Calculated properties

Within isotropic Eliashberg theory in PBEsol, LaPtSn (P-62m) is found to have a superconducting critical temperature T$_{c}$ from the isotropic Eliashberg equations of 0.0 K. Li2SnSiS4 (I-42m) was studied in r²SCAN+rVV10, where its calculated bandgap energy equals 2.14 eV. Within DFT (r2SCAN), Sr2GeTe (Cmcm) is found to have a net spin moment of 0.00 μ_B/atom. Within DFT (r2SCAN), Al$_{2}$F$_{8}$Mg (No. 21) is found to have a clamped-ion dielectric permittivity ε(∞) of 1.75. Within DFT (r2SCAN), ZrN (P4/nmm) is found to have an E$_{form}$ of -1.03 eV/atom. When ZrN (cubic, Fm-3m) is measured, the formation enthalpy is -368.2 kJ/mol (298 K). Within r²SCAN+rVV10, Cs$_{2}$O$_{4}$U (No. 139) is found to have a maximum zone-center phonon frequency without the nonanalytic correction of 670 cm⁻¹, a wavenumber of the most intense infrared absorption band of 406 cm⁻¹, a fraction of the total IR intensity in the strongest line of 57 %, an IR intensity of the strongest mode of 3799 km/mol per formula unit and a ΣI_IR/V (all modes) of 46.90 km/mol per Å³. Within r²SCAN+D3, As$_{2}$S$_{2}$Ta (No. 160) is found to have a maximum local magnetic moment of 0.25 μB, a Fermi-level spin polarization magnitude of 33 % and a ferromagnetic stabilization energy relative to the lowest competing magnetic order of 4 meV per magnetic atom. LiSrBi (F-43m) was studied in hybrid DFT (HSE06), where its calculated minimum direct band gap equals 1.76 eV, its mass per unit volume equals 4.74 g/cm³ and its ΔE vs. competing phases equals 161 meV/atom. BiO$_{3}$Sb (No. 11) was studied in r²SCAN+rVV10, where its volume per atom equals 17.1 Å^3/atom. Within PBEsol, Reuss's bound at 300 K, DyIrSi$_{2}$ (No. 63) is found to have a bulk modulus in the Reuss approximation at 300 K calculated with the PBEsol functional of 137 GPa. KNaSe$_{3}$ (No. 36) was studied in DFT (r2SCAN), where its E$_{form}$ equals -0.85 eV/atom. Within DFT (r2SCAN), Ac2Hf3O9 (Pmma) is found to have a mass per unit volume of 9.06 g/cm³ and a cohesive energy per atom of 7.49 eV/atom. Within HSE06 with spin-orbit coupling, AuSbTe (No. 29) is found to have a HSE06 VBM valley splitting of 0.000 meV and a direct–fundamental bandgap difference ΔE$_{g}$ in HSE06 with SOC of 0.12 eV. K$_{2}$O$_{3}$Sn$_{2}$ (No. 155) was studied in DFT (PBEsol), where its mass per unit volume equals 4.10 g/cm³. In experiments on K2O3Sn2 (rhombohedral, R-3m), the density is 3.98 g/cm³. Ac2MgAuO6 (C2/m) was studied in DFT (r2SCAN), where its E$_{form}$ equals -2.46 eV/atom. Within r²SCAN, from the optical spectrum, Ca$_{2}$Ga$_{2}$Zn (No. 63) is found to have a free-carrier plasma frequency ω$_{p}$ of 4.38 eV. BaHgI$_{2}$ (No. 225) was studied in hybrid DFT (HSE06), where its calculated bandgap energy equals 2.80 eV. Within an independent-particle absorption spectrum (r²SCAN, shifted to HSE06's gap), As$_{2}$Au$_{2}$Cs$_{3}$Cu (No. 12) (gap: HSE06, wavelength: 589, thickness: 500) is found to have a calculated energy of the absorption threshold above the fundamental gap of 0.08 eV, a 589 nm refractive index of 3.25 and a birefringence value (Δn) at λ = 589 nm of 0.574. Within r²SCAN+D4, AgBiI4 (P2/m) is found to have a volume per atom of 38.7 Å^3/atom. β-PdZn (No. 123) was studied in DFT (r2SCAN), where its net spin moment equals 0.00 μ_B/atom. Within DFT (PBE), CdMg$_{2}$Pt (No. 225) is found to have a mass per unit volume of 8.21 g/cm³, a ΔE vs. competing phases of 31 meV/atom, a cohesive energy per atom of 2.81 eV/atom and a DOS at E$_{F}$ of 0.30 per eV per atom. Pb2In2Te3 (R-3m) (element: In) was studied in PET-OMAD, harmonic (on a structure that the potential relaxed and DFT didn't), where its lowest zone-center optical phonon frequency (MLIP, imaginary shown as negative) equals 46 cm⁻¹, its maximum phonon frequency at Γ from a machine-learned interatomic potential (no NAC) equals 117 cm⁻¹, its MLIP-predicted frequency of the softest cell-doubling mode (negative for an unstable mode) equals 24 cm⁻¹, its frequency of the most unstable phonon mode with a machine-learned interatomic potential (negative, or 0 if all modes are stable) equals 0 cm⁻¹, its highest phonon wavenumber calculated with a machine-learning force field equals 121 cm⁻¹ and its average phonon frequency from a machine-learning interatomic potential equals 71 cm⁻¹. Cl$_{4}$I$_{2}$K$_{2}$Te (No. 58) was studied in r²SCAN+rVV10 with independent particles and HSE06's gap, at 589 nm, where its birefringence at 589 nm (if below the direct band gap) equals 0.869 and its refractive index n at 589 nm (below the direct band gap) equals 2.52. Within hybrid DFT (HSE06), BaCN$_{2}$ (No. 166) is found to have a net spin moment of 0.00 μ_B/atom. Within r²SCAN+rVV10, AlBr$_{6}$Li$_{3}$ (No. 146) is found to have a volume per atom of 22.8 Å^3/atom. Within DFT (r2SCAN), AgInSn (No. 69) is found to have a mass per unit volume of 8.19 g/cm³, a ΔE vs. competing phases of 89 meV/atom, a cohesive energy per atom of 2.80 eV/atom and a DOS at E$_{F}$ of 0.41 per eV per atom. Within an independent-particle absorption spectrum (r²SCAN, shifted to HSE06's gap), BO$_{4}$Ta (No. 141) (remark: by direct transitions alone, 0.18 eV above the indirect gap) is found to have a photon energy at which the absorption coefficient reaches 1 μm⁻¹ of 5.43 eV. H$_{3}$N (No. 194) was studied in r²SCAN+rVV10, where its E$_{form}$ equals -0.26 eV/atom. GeHf$_{2}$P (No. 194) was studied in DFT (r2SCAN), where its spin polarization of the current (negative for minority spin) equals 0.0 %. BeNi$_{2}$Si$_{2}$ (No. 164) was studied in DFT (r2SCAN), where its E$_{form}$ equals -0.47 eV/atom. La3Ac3B2N7 (Cm) was studied in r²SCAN+rVV10, where its spin polarization of the current (negative for minority spin) equals 0.0 %, its root mean square Fermi velocity equals 4.14 10⁵ m/s, its minimum plasma energy ħω_p over all directions equals 0.43 eV, its electron mean free path–resistivity product λρ_0 equals 112.3 10⁻¹⁶ Ω m², its ρ × λ (best axis) equals 43.6 10⁻¹⁶ Ω m² and its resistivity times electron mean free path along the axis where the product is largest equals 953.3 10⁻¹⁶ Ω m². Within DFT (PBE), Ta$_{6}$TiW (No. 160) is found to have an E$_{form}$ of 0.00 eV/atom.